interface of Zn₀.₉₃₇₅Mg₀.₀₆₂₅Se with AlAs on GaAs₀.₄₃₇₅P₀.₅₆₂₅(110); HSE06+SOC (remark: this method failed a lab check: barrier for electrons); electron barrier from the first layer into the second -0.108 eV
interface of InAs with Al₀.₆₂₅Ga₀.₃₇₅As₀.₅Sb₀.₅ on InP(110); HSE06+SOC; electron barrier from the first layer into the second 1.07 eV; hole barrier from the first layer into the second 0.0808 eV; computed first layer's gap 0.375 eV; computed second layer's gap 1.52 eV
In0.375Ga0.625As0.375Sb0.625/Al0.75Ga0.25Sb on GaSb(001); HSE06+SOC; electron barrier from the first layer into the second 0.899 eV; hole barrier from the first layer into the second 0.167 eV; computed first layer's gap 0.284 eV; computed second layer's gap 1.35 eV
ZnTe/Zn0.25Cd0.75Se on Zn0.25Cd0.75Se(001); HSE06+SOC; electron barrier from the first layer into the second -1.35 eV; hole barrier from the first layer into the second 0.877 eV; computed first layer's gap 2.01 eV; computed second layer's gap 1.54 eV
interface of Al₀.₁₈₇₅Ga₀.₈₁₂₅N with Al₀.₇₅Ga₀.₂₅N on Al₀.₁₈₇₅Ga₀.₈₁₂₅N(0001); HSE06+SOC; electron barrier from the first layer into the second 0.697 eV; computed first layer's gap 3.60 eV; computed second layer's gap 4.64 eV
interface of InAs with In₀.₃₇₅Al₀.₆₂₅As₀.₄₃₇₅Sb₀.₅₆₂₅ on InP(001); HSE06+SOC; electron barrier from the first layer into the second 1.13 eV; hole barrier from the first layer into the second -0.199 eV; computed first layer's gap 0.319 eV; computed second layer's gap 1.24 eV
interface of GaN with In₀.₁₈₇₅Al₀.₃₇₅Ga₀.₄₃₇₅N on GaN(0001); HSE06+SOC; electron barrier from the first layer into the second -0.0762 eV; computed first layer's gap 3.22 eV; computed second layer's gap 3.20 eV
interface of AlP with GaAs₀.₃₁₂₅P₀.₅Sb₀.₁₈₇₅ on GaP(001); HSE06+SOC; electron barrier from the first layer into the second 0.508 eV; hole barrier from the first layer into the second -1.42 eV; computed first layer's gap 2.20 eV; computed second layer's gap 1.29 eV
Hg0.4375Zn0.5625Te/Cd0.875Mg0.125Se0.375Te0.625 on CdTe(110); HSE06+SOC; electron barrier from the first layer into the second 0.182 eV; hole barrier from the first layer into the second 0.438 eV; computed first layer's gap 0.485 eV; computed second layer's gap 1.11 eV
interface of InAs with In₀.₂₅Al₀.₇₅As₀.₃₁₂₅Sb₀.₆₈₇₅ on In₀.₇₅Al₀.₂₅As(110); HSE06+SOC; electron barrier from the first layer into the second 1.05 eV; hole barrier from the first layer into the second -0.222 eV; computed first layer's gap 0.361 eV; computed second layer's gap 1.19 eV
interface of In₀.₅₆₂₅Al₀.₁₈₇₅Ga₀.₂₅As with GaAs₀.₅Sb₀.₅ on InP(001); HSE06+SOC; electron barrier from the first layer into the second 0.320 eV; hole barrier from the first layer into the second -0.461 eV; computed first layer's gap 0.882 eV; computed second layer's gap 0.741 eV
interface of In₀.₆₈₇₅Ga₀.₃₁₂₅As with In₀.₁₈₇₅Al₀.₈₁₂₅As₀.₇₅Sb₀.₂₅ on In₀.₇₅Al₀.₂₅As(001); HSE06+SOC; electron barrier from the first layer into the second 1.04 eV; hole barrier from the first layer into the second 0.0732 eV; computed first layer's gap 0.405 eV; computed second layer's gap 1.52 eV
interface of In₀.₂₅Ga₀.₇₅As₀.₃₁₂₅Sb₀.₆₈₇₅ with AlAs₀.₁₈₇₅Sb₀.₈₁₂₅ on InAs(001); HSE06+SOC; electron barrier from the first layer into the second 0.703 eV; hole barrier from the first layer into the second 0.433 eV; computed first layer's gap 0.336 eV; computed second layer's gap 1.47 eV
interface of Al₀.₁₂₅Ga₀.₈₇₅As₀.₃₇₅Sb₀.₆₂₅ with Zn₀.₈₁₂₅Mg₀.₁₈₇₅Se₀.₈₁₂₅Te₀.₁₈₇₅ on ZnS₀.₂₅Te₀.₇₅(110); HSE06+SOC (remark: this method failed a lab check: barrier for electrons); electron barrier from the first layer into the second -0.0960 eV
interface of MgTe with Cd₀.₂₅Mg₀.₇₅Se₀.₂₅Te₀.₇₅ on CdTe(001); HSE06+SOC; electron barrier from the first layer into the second -0.562 eV; hole barrier from the first layer into the second -0.147 eV; computed first layer's gap 2.93 eV; computed second layer's gap 2.23 eV
interface of Si₀.₂₅Ge₀.₇₅ with Si₀.₉₀₆₂₅Ge₀.₀₉₃₇₅ on Si₀.₅Ge₀.₅(001); HSE06+SOC; electron barrier from the first layer into the second -0.512 eV; hole barrier from the first layer into the second 0.483 eV; computed first layer's gap 0.848 eV; computed second layer's gap 0.819 eV